{"formula": "intermediate in the aqueous cleavage of the Al-O bond of Al(OH)2(H2O)-OAl(OH)2(H2O) (a cluster model of Al2O3) by acetic acid", "case": "3 further explicit waters, etchant at 1 mol/L, a path on which the metal first binds the new group; at this point: with the bond whole and a new group other than water on the metal", "xc": "ωB97M-V/SMD//B3LYP-D4", "Al(central)–O(leaving) Wiberg index": 0.39}